Task: estimate the HSE06 result for InGaTe5 [I-4] (remark: doubtful: it includes the strain energy of another functional's geometry).
Answer: formation energy referenced to the I4/m phases of Ga₂Te₅ and In₂Te₅ 4.714 meV/atom

Task: estimate the PET-OMat-S (machine-learned potential) result for trigonal Hg₂Mg₄SeTe₅ [P3m1] (+1.6% uniaxial strain along [11-20], other dimensions held).
Answer: energy difference ΔE with respect to the unstrained lattice 1.395 meV/atom and longitudinal stress in uniaxial tension (+) or compression (−) 0.812 GPa

Q: What does HSE06 give for tetragonal Ti₄MoRu₃ [P4/mmm]?
A: The computed Eg is 0.00 eV.

Task: estimate the DSH result for monoclinic Ge₃S₅Se [Cm] (+2% biaxial strain in the (001) plane).
Answer: computed min. direct gap 1.317 eV

Q: What does vdW-DF give for tetragonal CaMgAu₂ [P4/mmm] (+2.4% shear strain between [100] and [001])?
A: The average DOS within approximately ±0.2 eV of the Fermi level is 0.410 states/eV per atom, the Fermi velocity averaged over the Fermi surface is 8.129 10⁵ m/s, the energy difference ΔE with respect to the unstrained lattice is 1.069 meV/atom and the tangential stress is 0.683 GPa.

Q: What does SevenNet-0 (machine-learned potential) give for tetragonal Sc₄HfZrCo₆ [I4/mmm]?
A: The wavenumber of the lowest-lying optical phonon at the Brillouin zone centre (negative if imaginary) is -26.40 1/cm.

Q: What does TASK give for tetragonal ordered Mg₀.₅Hg₀.₅S [P4̄m2] (-3% uniaxial strain along [100], other dimensions held)?
A: The computed min. direct gap is 2.356 eV.

Task: estimate the HSE12s result for rhombohedral TlAsTe₂ [R3m].
Answer: computed min. direct gap 0.674 eV

Q: What does PBEsol give for LuZr4 [I4/m]?
A: The basal-plane ρλ is 8.544 10⁻¹⁶ Ω m², the ρ0λ along c is 8.158 10⁻¹⁶ Ω m², the ν_VRH is 0.328, the polycrystalline longitudinal sound velocity is 4.035 km/s, the S-wave velocity of the polycrystalline material is 2.042 km/s and the Debye temperature ΘD from the average sound velocity is 239.7 K.

Q: What does N12 give for monoclinic SnGeSi₂O₈ [P2/m]?
A: The volume per atom is 9.0 Å³ per atom.

Task: estimate the r2SCAN result for tetragonal Ti₂NbMoN₂ [P4mm].
Answer: average DOS within approximately ±0.4 eV of the Fermi level 0.504 states/eV per atom and highest Γ-point phonon frequency of the simulation cell 667.5 1/cm

Q: What does PBEsol+SOC give for monoclinic Fe₂CoNi₃ [P2/m] (on the lattice of Fe2CoPt3)?
A: The average DOS within approximately ±0.2 eV of the Fermi level is 1.058 states/eV per atom, the maximum local spin moment is 2.965 μ_B and the maximum magnitude of the site-projected orbital moment is 0.112 μ_B.

Task: estimate the r2SCAN result for orthorhombic Cd₂Mg₂S₃Se [Pmm2] (at 1 GPa).
Answer: wavenumber of the lowest-lying optical phonon at the Brillouin zone centre (negative if imaginary) 45.28 1/cm, average ε∞ 4.694 and static refractive index n(0) averaged over directions 2.167

Q: What does MACE-MPA-0 (machine-learned potential) give for rhombohedral Al₃B₂N₄Sb [R3m]?
A: The elastic stiffness c11 is 324.2 GPa, the elastic stiffness c12 is 188.6 GPa, the elastic stiffness c13 is 11.70 GPa, the elastic stiffness c33 is 104.6 GPa and the elastic stiffness c44 is -35.72 GPa.

Q: What does AM05 give for tetragonal Cd₃TiRh₄ [P4/mmm]?
A: The formation energy per atom is -0.29 eV atom⁻¹.

Q: What does rMGGAC give for tetragonal NaTl₂NbSe₄ [I4̄2m]?
A: The computed min. direct gap is 2.211 eV.

Q: What does HSE06 give for monoclinic Pt₂Pd₂Zn [C2/m]?
A: The average DOS within approximately ±0.4 eV of the Fermi level is 0.620 states/eV per atom.

Task: estimate the PBEsol+SOC result for TaCo2In [Fm-3m].
Answer: computed Eg 0.00 eV

Task: estimate the r2SCAN result for Cd3Ga3As3SeS2 [Cm].
Answer: average distance from the As site to its 4 nearest neighbors 2.505 Å

Q: What does r²SCAN+D3(BJ)-ATM give for trigonal GaAlNAs [P3m1]?
A: The volume per atom is 16.4 Å³ per atom.

Q: What does HSE06 give for tetragonal CuGaSnTe₄ [I4̄] (on the lattice of CuAlSnTe4) (remark: without LO-TO splitting)?
A: The highest-frequency Γ mode without LO–TO splitting is 203 1/cm.

Q: What does r²SCAN+rVV10 give for hexagonal Cu₃InSb [P6̄m2]?
A: The formation energy per atom is 0.13 eV atom⁻¹.

Q: What does DD-RSH-CAM give for trigonal HgAlSBr [P3m1] (on the lattice of HgAlSCl)?
A: The computed Eg is 2.24 eV.

Task: estimate the PBE0+SOC result for tetragonal RbIn₄I₅ [I4/m] (+1.5% biaxial strain in the (001) plane) (remark: without LO-TO splitting).
Answer: highest-frequency Γ mode without LO–TO splitting 100 1/cm

Q: What does PBEsol give for Hf2VRu [P4/mmm] (remark: not the ground state)?
A: The elastic stiffness c12 is 112.8 GPa, the elastic stiffness c13 is 119.0 GPa, the elastic stiffness c33 is 253.4 GPa, the elastic stiffness c44 is 79.52 GPa, the maximum local spin moment is 0.454 μ_B and the ħω_p (directional average) is 5.585 eV.

Q: What does LDA give for hexagonal Ta₄Al₃ [P6/mmm]?
A: The volume per atom is 16.0 Å³ per atom.

Q: What does HSE06+BSE give for orthorhombic MgY₂O₄ [Cmcm]?
A: The lowest direct exciton binding energy is 0.543 eV and the n(589 nm) with excitonic effects is 2.070.

Q: What does PBEsol give for beta-NbNO?
A: The wavenumber of the lowest-lying optical phonon at the Brillouin zone centre (negative if imaginary) is 154.9 1/cm, the mean phonon thermal conductivity κph at a temperature of 300 K is 21.76 W/m·K and the κl,avg (300 K, no isotope scattering) is 21.77 W/m·K.

Task: estimate the PBEsol result for hexagonal LiHfNO [P6̄m2].
Answer: formation energy per atom -2.22 eV atom⁻¹

Q: What does LDA give for AgCu2Sn [Amm2] (remark: doubtful: it includes the strain energy of another functional's geometry)?
A: The formation energy per atom is 0.09 eV atom⁻¹.

Q: What does PBEsol give for NbRu2Al [Fm-3m] (+1.5% biaxial strain in the (001) plane, other dimensions held) (remark: without LO-TO splitting)?
A: The highest-frequency Γ mode without LO–TO splitting is 297 1/cm.

Q: What does HSE06 give for monoclinic Mg₂Sc₂MoWO₈ [C2/m] (remark: not the ground state)?
A: The a is 10.59 Å, the b is 6.313 Å, the c is 5.842 Å, the crystal density is 5.556 g/cm3, the avg. NN distance rNN is 2.013 Å and the conventional-cell β is 123.2 deg.